DFT results

compound & system & theory & remark & result \\
\hline
amorphous Ga-Zn oxide (Ga:Zn = 1:2) & Zn atom (bonded to 5 O; to 4 O without the defect; 3.94 Å from the defect) at an O vacancy (charge +2; the missing O was bonded to 2 Ga and 2 Zn; nearest metals Zn at 2.1 Å, Ga at 2.5 Å, Ga at 2.6 Å, Ga at 2.6 Å and Zn at 2.7 Å) & HSE06 on r²SCAN geometries & such values missed their lab check; a learned potential made the glass & ⁶⁷Zn NMR quadrupolar coupling parameter C_Q 26.8 MHz \\
amorphous oxide with a metal composition of In:Ga:Zn = 1:3:6 & Zn atom (bonded to 5 O at 2.01 to 2.19 Å), undefected host, quenched structure no. 5 & LAK on r²SCAN geometries & such values missed their lab check; a learned potential made the glass & ⁶⁷Zn NMR quadrupolar coupling parameter C_Q 13.2 MHz \\
amorphous In-Zn oxide (In:Zn = 1:5) & Zn atom (bonded to 4 O at 1.88 to 2.17 Å) (the lower in coupling of 2 such), defect-free, quenched sample 4 & r²SCAN with semicore states & such values missed their lab check; a learned potential made the glass & ⁶⁷Zn NMR quadrupolar coupling parameter C_Q -38.2 MHz \\
a-In-Zn-O (cation ratio In:Zn = 1:1) & Zn atom (with a share of the trapped electrons; neighbours O at 1.98, 2.01 and 2.03 Å; nearest metal In at 2.61 Å; 2.52 Å from the defect) at interstitial H (charge -1; as a hydroxyl; nearest metals Zn at 2.3 Å, In at 2.5 Å, Zn at 2.5 Å, Zn at 2.7 Å and In at 3.0 Å) & r2SCAN & such values missed their lab check; a learned potential made the glass; it may ionize in a larger cell; metals trap two of the electrons, and in HSE06 such forms are almost never as stable as charge +1; includes a lasting rearrangement of the glass & ⁶⁷Zn NMR quadrupolar coupling parameter C_Q 13.0 MHz; quadrupolar asymmetry parameter η$_Q$ 0.81 \\
amorphous oxide with a metal composition of In:Ga:Zn = 2:3:1 & Zn atom (bonded to 4 O; 3.00 Å from the defect) at interstitial H (charge -1; as H on metal; nearest metals Ga at 1.6 Å, In at 2.0 Å, Zn at 3.0 Å, Ga at 3.1 Å and In at 3.5 Å) & HSE06 on r²SCAN geometries & such values missed their lab check; a learned potential made the glass; usually not the lowest form at this charge; includes a lasting rearrangement of the glass & ⁶⁷Zn NMR quadrupolar coupling parameter C_Q 28.7 MHz \\
amorphous oxide with a metal composition of In:Ga:Zn = 1:1:2 & Zn atom (bonded to 3 O and 1 H; to 4 O without the defect; 1.69 Å from the defect) at an O vacancy with one H 2.1 Å away (charge -1; as H on metal; the missing O was bonded to 1 Ga and 3 Zn; the metals nearest to the vacant site are Ga at 1.5 Å, Zn at 1.7 Å, Zn at 1.8 Å, Zn at 2.0 Å and Zn at 3.3 Å) & HSE06 on r²SCAN geometries & such values missed their lab check; a learned potential made the glass; it may ionize in a larger cell; metals trap two of the electrons, and in HSE06 such forms are almost never as stable as charge +1 & ⁶⁷Zn NMR quadrupolar coupling parameter C_Q -10.6 MHz \\
a-Ga-Zn-O (cation ratio Ga:Zn = 1:5) & Zn atom (bonded to 4 O at 1.96 to 1.99 Å), undefected host, quenched structure no. 3 & LAK on r²SCAN geometries & such values missed their lab check; a learned potential made the glass & ⁶⁷Zn NMR quadrupolar coupling parameter C_Q 31.4 MHz \\
a-In-Zn-O (cation ratio In:Zn = 2:1) & Zn atom (bonded to 3 O and 1 H; to 4 O without the defect; 1.67 Å from the defect) at interstitial H (charge -1; as H on metal; nearest metals Zn at 1.6 Å, Zn at 1.7 Å, In at 2.9 Å, In at 3.3 Å and Zn at 3.6 Å) & LAK on r²SCAN geometries & such values missed their lab check; a learned potential made the glass; usually not the lowest form at this charge; includes a lasting rearrangement of the glass & ⁶⁷Zn NMR quadrupolar coupling parameter C_Q -11.0 MHz \\
amorphous In-Ga-Zn oxide (In:Ga:Zn = 1:4:1) & Zn atom (bonded to 4 O; 3.77 Å from the defect) at an O vacancy (charge 0; the missing O was bonded to 1 In and 2 Ga; nearest metals Ga at 1.8 Å, In at 1.8 Å, Ga at 2.6 Å, Ga at 3.3 Å and Ga at 3.3 Å) & r2SCAN & such values missed their lab check; a learned potential made the glass & ⁶⁷Zn NMR quadrupolar coupling parameter C_Q 26.1 MHz; quadrupolar asymmetry parameter η$_Q$ 0.50 \\
a-Ga-Zn-O (cation ratio Ga:Zn = 1:1) & Zn atom (bonded to 4 O at 1.94 to 1.99 Å), undefected host, quenched structure no. 7 & LAK on r²SCAN geometries & such values missed their lab check; a learned potential made the glass; the sign means little, as η is near 1 & ⁶⁷Zn NMR quadrupolar coupling parameter C_Q -6.5 MHz \\
amorphous oxide with a metal composition of In:Ga:Zn = 2:1:3 & Zn atom (bonded to 3 O and 1 H; to 4 O without the defect; 1.80 Å from the defect) at an O vacancy holding one H (charge -1; as H on metal; the missing O was bonded to 2 In and 1 Ga; nearest metals In at 1.9 Å, Ga at 1.9 Å, In at 2.4 Å, Zn at 2.6 Å and Zn at 3.3 Å) & HSE06 on r²SCAN geometries & such values missed their lab check; a learned potential made the glass; it may ionize in a larger cell; metals trap two of the electrons, and in HSE06 such forms are almost never as stable as charge +1 & ⁶⁷Zn NMR quadrupolar coupling parameter C_Q 26.1 MHz \\
amorphous In-Zn oxide (In:Zn = 1:2) & Zn atom (bonded to 4 O; 3.51 Å from the defect) at interstitial H (charge -1; as H on metal; nearest metals Zn at 1.6 Å, Zn at 1.7 Å, In at 2.8 Å, Zn at 2.8 Å and Zn at 3.3 Å) & LAK on r²SCAN geometries & such values missed their lab check; a learned potential made the glass; usually not the lowest form at this charge & ⁶⁷Zn NMR quadrupolar coupling parameter C_Q 17.7 MHz \\